Calculated properties

| formula | space group | system | functional | remark | result |
|---|---|---|---|---|---|
| wurtzite AlN with O on 6.25% of the anion sites and compensating vacancies on 2.08% of the cation sites | - | (0001) film at +2% biaxial strain, Al47N45O3 cell, uniform polarization reversal through the layered hexagonal structure | GGA-PBEsol | the same calculation in r2SCAN+rVV10 missed its lab check; real films switch at far lower fields | intrinsic coercive field from the maximum slope of the switching path, forward 25.4 MV/cm; intrinsic coercive field from the maximum slope of the switching path, backward 25.4 MV/cm |
| zinc-blende GaSb | F-43m | interstitial F, in the lowest form on its migration path | r²SCAN | not checked against measurements | lowest principal value of the force dipole tensor at defect charge q = -1, Fermi level at the top of the valence band (positive when it dilates the crystal) 0.5 eV; middle eigenvalue of the elastic dipole tensor, charge state -1, EF at the valence band maximum (positive for lattice expansion) 1.7 eV; largest principal value of the elastic dipole tensor in charge state -1 with the Fermi level at the VBM (positive for lattice expansion) 1.7 eV |
| fluorinated monoclinic HfO2(-111), with 18.3 F per nm² | - | reaction Hf(dmae)2* + 2 F* → Hf vacancy + HfF2(dmae)2(g) (dmae = 2-dimethylaminoethoxide) at a top Hf atom (originally bonded to 6 F; already out on the surface, 6.3 Å from its lattice site), in a rebuilt form of the surface, 1.31 nm² cell | RPBE//r2SCAN+rVV10 | not checked against measurements; includes a rearrangement of the surface; the last uptake includes an O atom's return to its site; the surface has many rebuilt forms, and lower ones may exist; the surface is metastable, as it has a lower form | E_des of the etch product 0.40 eV |
| the aqueous cleavage of the Si-C bond of Si(OH)3-CH3 (a cluster model of a low-k organosilicate) by acid hydrolysis with H3O⁺ | - | 1 further explicit water, etchant at 1 mol/L, dissociative path | r2SCAN-D4/SMD//B3LYP-D4 | this method missed its lab check; with so few waters the separated reactants lie too high, so the etchant seems too reactive | free energy of the pre-reaction complex with respect to the isolated reactants at 25 °C 15.8 kJ mol⁻¹; Gibbs energy of the first transition state relative to the separated reactants (Si-C breaks and H transfer, 25 °C) 147.0 kJ/mol; Gibbs energy of the first intermediate relative to the separated reactants (with the bond broken and nothing in its place, 25 °C) 123.4 kJ/mol; ΔG(INT2) vs. separated reactants (bond broken, site left vacant, 25 °C) 128.3 kJ mol⁻¹; Gibbs free energy of the product complex relative to the separated reactants at 25 °C -44.8 kJ mol⁻¹ |
| MgO with a hydroxylated (111) face carrying bridging OH at an areal density of 13.1 nm⁻² | - | Cl atom (bonded to B; accepting 2 H bonds from O; one of 3 alike) of intact adsorbed BCl3, areal coverage of 1.09 per square nanometer | PBEsol ΔSCF on r2SCAN+rVV10 geometries | its lab check passed, but had no case like this; a bond of the surface opens | Cl 2p3/2 binding energy (referenced to the vacuum level of the adsorbate-free surface, calibrated to one measured line) 201.79 eV |
| bare (110)-oriented W | - | band of the antisymmetric W-C stretch of C bonded to O, Ru and three W (one mode per cell) at the reacting site after the step Ru(dmbd)(CO)3 → Ru(dmbd)(CO)2* + CO* (dmbd = 2,3-dimethylbutadiene), cell covering 1.1 square nanometres | rev-vdW-DF2 | not checked against measurements; the product may have lower forms | surface-normal component of the infrared intensity per cell 0.3 km/mol |
| solid Ba2(C9H19N4)4 (C9H19N4 has SMILES CC(=CC(C)=NN(C)C)[N-]N(C)C) | - | molecular solid, P-1, 1 f.u. per primitive cell | PBE0-D4//rev-vdW-DF2 | the same calculation in rev-vdW-DF2 missed its lab check on differences between like compounds; melting and decomposition are ignored; this method overstates metal-organics' vapor pressures, on average over tenfold; a very soft mode may overstate the entropy and pressure | log10 VP (Pa, 25 °C) -5.4; log10 VP (Pa, 175 °C) 3.6; log10 VP (Pa, 225 °C) 5.4; log10 VP (Pa, 275 °C) 6.8; temperature for a sublimation pressure of 1 Torr 413 K |
| otherwise clean Ge(001)-2×1, strained by +1.5% in its plane | - | reaction SiH2Cl* → SiH2* + Cl* (decomposition of an adsorbed fragment; the group's Cl moves to a surface Ge atom that is three or more bonds from its site, and its Si atom bonds to a surface Ge atom that is two bonds from its site) at the two atoms of one dimer (Ge-SiH2Cl and Ge-Cl), 2.64 nm² cell | RPBE//r2SCAN+rVV10 | r2SCAN+rVV10 missed its lab check on barriers; a state with two lone dangling bonds may have a lower, spin-polarized form; may be too high, as neighbouring dimers tilt alike at a saddle | activation energy barrier (Ea) 1.19 eV; reverse barrier 0.54 eV |